Computed values

ZrGa2 (Cmmm) by r²SCAN -> theoretical density 7.21 g/cc, formation energy ΔE<sub>cp</sub> relative to the most competing phases 26 meV per atom, cohesive energy per atom 4.41 eV/atom, electronic density of states at the Fermi level N(E<sub>F</sub>) 0.31 per eV per atom
Li<sub>2</sub>Si<sub>6</sub>O<sub>13</sub> (C2) by r2SCAN+rVV10 -> static dielectric constant 4.1
scheelite-type MoBaO<sub>4</sub> (I4<sub>1</sub>/a) by r²SCAN -> formation energy ΔE<sub>cp</sub> relative to the most competing phases -116 meV per atom
Na2BiSbS4 (Ccc2) by r²SCAN -> magnetic moment per atom 0.00 μ_B/atom
BaICl (Pnma), temperature: 300 by Boltzmann equation in PET-MAD, on a structure that the potential relaxed and DFT didn't -> MLIP-BTE fraction of phonon thermal conductivity arising from intermode tunneling at 300 K 10 %, Γ<sub>4ph</sub>/Γ<sub>total</sub> of heat-carrying modes (300 K, BTE, ML potential) 13 %, phonon mean free path at 50% cumulative lattice thermal conductivity at 300 K (BTE, machine-learning potential) 11.9 nm
AcNaSb<sub>2</sub>S (P4/nmm) by r2SCAN+rVV10 -> E<sub>f</sub> -1.26 eV/atom
ScCa<sub>2</sub>SbO<sub>6</sub> (R3) by r²SCAN -> magnetic moment per atom 0.00 μ_B/atom
Fe<sub>2</sub>LiP<sub>2</sub> (I4/mmm) by r²SCAN -> magnetic moment per atom 0.34 μ_B/atom
La<sub>2</sub>C<sub>2</sub>Cl (C2/c) by r²SCAN -> E<sub>f</sub> -1.16 eV/atom
Li2PdAt6 (P-31m) by r2SCAN+rVV10 -> calculated band-gap energy 0.39 eV
LiAsP<sub>2</sub>O<sub>7</sub> (P2<sub>1</sub>) by at 0 K, r2SCAN -> largest component of the clamped Pockels tensor 10.36 pm/V, maximum clamped electro-optic figure of merit n³r 46.6 pm/V, maximum clamped n³r/ε (ε along the applied field) 6.69 pm/V
BaLiF<sub>3</sub> (Pm-3m) by HSE -> E<sub>f</sub> -3.63 eV/atom
Be<sub>7</sub>Os<sub>2</sub>Si<sub>2</sub>B (R3m) by r²SCAN -> room-temperature resistivity 71.0 μΩ-cm
ZrIn<sub>2</sub>Br<sub>6</sub> (R-3) by an independent-particle absorption spectrum (r2SCAN+rVV10, shifted to HSE06's gap) -> Δn(589 nm) 0.155, refractive index at 589 nm 2.41, calculated absorption onset relative to the band gap 0.18 eV
Rb2ZnTe2 (Pmmn) by HSE -> calculated minimum direct band gap 1.62 eV
MoNb<sub>3</sub>Zr<sub>2</sub> (R-3m) by PBEsol with the coupling to phonons -> Sommerfeld constant γ 41.07 mJ/(mol K²)